Calculated properties

the sublimation BiBr3(s) → BiBr3(g), layered structure, space group C2/m, 2 formula units per primitive cell / rev-vdW-DF2 (remark: this method missed its lab check on differences between like compounds) / zero-point energy difference (gas − solid) -1.3 kJ mol⁻¹